We ran LDA on Mo$_{4}$Se$_{5}$S$_{3}$ (space group Cm) (remark: doubtful: it includes the strain energy of another functional's geometry) and found that its formation energy from the elements is -0.9 eV/atom.